Task: estimate the HSE06 hybrid DFT result for an O vacancy with added 2 F near the interface of monoclinic HfO2(001) on amorphous SiO2 (0.8 Å into the monoclinic HfO2 from interface 2) (remark: one site in one model; shallow levels aren't counted).
Answer: stable charge across the gap of monoclinic HfO2 0.00 e